Calculated properties

SrLaPd$_4$As$_4$ (C2/m, no. 12), (010) surface, 8.6 Å thick
functional: DFT-PBEsol
mean nearest-neighbor separation: 2.601 Å
z$_{max}$ − z$_{min}$ of the slab's atomic positions: 6.920 Å
shortest interatomic contact: 2.451 Å

Ga4P3As (Amm2), neutral Ga vacancy (next to 4 P), 32-atom cell
functional: DFT (r2SCAN)
average nearest-neighbor outward relaxation at the defect site: -0.032 Å
max. displacement of host atoms: 0.056 Å

BiSb$_3$Te$_6$, neutral V$_{\mathrm{Te}}$ (site 1 of 6) in a sheet, calculated in a cell of 20 atoms
functional: DFT-PBE
remark: doubtful
electron affinity: 4.26 eV

rock-salt AgCl (Fm-3m, no. 225)
functional: DFT (r2SCAN)
lattice parameter a: 5.545 Å
crystal density: 5.583 g cm⁻³
mean nearest-neighbor separation: 2.773 Å
shortest interatomic contact: 2.773 Å
observed: a = 5.556 Å (rock salt), density = 5.6 g/cm³ (cerargyrite)

Co$_2$PAs (Pmn2$_1$, no. 31), (010) surface, 10.4 Å thick
functional: DFT-PBEsol
vacuum work function: 4.84 eV

Fe6Al2C (P4/mmm), Mn substituting for Fe (14-fold site), 1 in 24
functional: DFT-PBEsol
substitutional energy: 0.04 eV

trigonal Te, (10-11) surface, 9.5 Å thick
functional: DFT-PBE
specific surface energy: 0.17 J m-2

Ga3Se2S (Cm), sheet, 2 layers
functional: PBEsol+D3(BJ)
remark: doubtful
electron affinity: 4.24 eV

ZrTi2O (Cmmm), (100) surface, 11.7 Å film
functional: DFT (r2SCAN)
specific surface energy: 1.95 J m-2

BiScSeTe$_2$, neutral Se$_{\mathrm{Te}}$ (next to 2 Bi and 1 Sc) in a sheet, calculated in a cell of 20 atoms
functional: hybrid DFT (HSE06)
calculated max. energy gap near E$_F$: 1.284 eV
calculated HOMO-LUMO gap: 1.284 eV

Hf$_2$ZrCN$_2$ (P-3m1, no. 164), (10-10) surface, 5.6 Å thick
functional: DFT-PBE
electronic DOS in a window of about ±0.2 eV centered on the Fermi energy: 0.503 states/eV per atom

Ge4Si (C2/m), neutral Si-on-Ge antisite (site 2 of 4), 30-atom cell, Si-rich
functional: DFT-PBE
remark: doubtful: it includes the strain energy of another functional's geometry
formation enthalpy: -0.02 eV

Al4PAs2Sb (P-42m), Te substituting for P, 1 in 4
functional: DFT-PBE
substitutional energy: 1.05 eV

Bi$_2$Te$_3$ (R-3m, no. 166), freestanding sheet, 3-layer slab
functional: PBE+D3(BJ)
mean nearest-neighbor separation: 3.095 Å
vertical height h between the lowest and highest atoms: 27.83 Å
average spacing between neighboring layers: 10.14 Å

Fe$_3$Co$_2$Ni (P4/mmm, no. 123), (110) surface, 8.1 Å thick
functional: DFT-PBEsol
remark: doubtful: it includes the strain energy of another functional's geometry
specific surface energy: 2.64 J m-2

TaVC (P3m1), neutral V-on-Ta antisite, 27-atom cell, from the pure elements
functional: WC
remark: doubtful: it includes the strain energy of another functional's geometry
formation enthalpy: 0.32 eV